formula; space group; case; theory; remark; result
B2 AuMg; #221; under biaxial strain of +0.75% in the (001) plane; DFT (r2SCAN); -; "ρ 10.46 g/cc; mean distance to the closest neighbouring atom 2.836 angstrom; shortest Au nearest-neighbour distance 2.836 angstrom; maximum distance from Au to its first-shell neighbors 2.836 angstrom; strain perpendicular to the (001) plane -1.178 %"
HgAs2; #164; -; DFT (LDA); -; "single-crystal elastic constant C44 19.62 GPa; Voigt-Reuss-Hill Poisson ratio ν_VRH 0.329; longitudinal wave speed cL in a polycrystal 2.923 km s⁻¹; aggregate shear-wave velocity VS 1.476 km s⁻¹; Debye temperature from elastic constants 177.2 K"
PbHgSeTe; #187; -; DFT (LDA); doubtful: it includes the strain energy of another functional's geometry; ΔHf -0.1 eV per atom
CdZn3TeSSe2; Amm2; -; DFT (r2SCAN); -; ΔHf -0.7 eV per atom
CsYCdBr6; #149; -; hybrid DFT (HSE06); -; ΔHf -1.8 eV per atom
CdSiS3; #148; -; optPBE-vdW; -; compression modulus 70 GPa
CsK3Cl4; Cmmm; +3% biaxial strain in the (010) plane; PET-OMAD-S (machine-learned potential); without LO-TO splitting; maximum zone-center phonon frequency (no LO-TO splitting) 158 1/cm
Hf2N2S; #164; +2.25% [0001] uniaxial strain, lateral dimensions fixed; PBE0; -; calculated minimum direct band gap 3.785 eV
Na2GeN2; #139; -; DFT (LDA); -; volume per atom 15 A^3/atom
Y3InN; Pm-3m; on the lattice of Sc3InN; hybrid DFT (HSE06); without LO-TO splitting; maximum zone-center phonon frequency (no LO-TO splitting) 596 1/cm
ScAg4Al; F-43m; -; hybrid DFT (HSE06); -; volume per atom 19 A^3/atom
BaSr2SnN; #123; -; DFT (LDA); -; density of states within about 0.2 eV of the Fermi energy 0.922 states/eV per atom